Simulation summary

tetragonal Tl$_{6}$SI$_{4}$ (P4/mnc) by r2SCAN+rVV10 -> phonon free energy F$_{ph}$(50 K) 7 meV per atom, phonon free energy F$_{ph}$(100 K) -6 meV per atom, phonon free energy F$_{ph}$(200 K) -50 meV per atom, phonon free energy F$_{ph}$(298 K) -106 meV per atom, phonon free energy F$_{ph}$(600 K) -323 meV per atom, phonon free energy F$_{ph}$(1000 K) -670 meV per atom
tetragonal CaCuSF (P4/nmm) by DFT-r2SCAN -> phonon free energy F$_{ph}$(50 K) 37 meV per atom, phonon free energy F$_{ph}$(100 K) 34 meV per atom, phonon free energy F$_{ph}$(200 K) 18 meV per atom, phonon free energy F$_{ph}$(298 K) -8 meV per atom, phonon free energy F$_{ph}$(600 K) -130 meV per atom, phonon free energy F$_{ph}$(1000 K) -351 meV per atom
zircon-type LaVO$_{4}$ by DFT-r2SCAN -> phonon free energy F$_{ph}$(50 K) 68 meV per atom, phonon free energy F$_{ph}$(100 K) 66 meV per atom, phonon free energy F$_{ph}$(200 K) 56 meV per atom, phonon free energy F$_{ph}$(298 K) 37 meV per atom, phonon free energy F$_{ph}$(600 K) -54 meV per atom, phonon free energy F$_{ph}$(1000 K) -230 meV per atom
tychite (Na$_{6}$Mg$_{2}$(CO$_{3}$)$_{4}$(SO$_{4}$)) by DFT-r2SCAN -> phonon free energy F$_{ph}$(50 K) 94 meV per atom, phonon free energy F$_{ph}$(100 K) 92 meV per atom, phonon free energy F$_{ph}$(200 K) 84 meV per atom, phonon free energy F$_{ph}$(298 K) 68 meV per atom, phonon free energy F$_{ph}$(600 K) -11 meV per atom, phonon free energy F$_{ph}$(1000 K) -167 meV per atom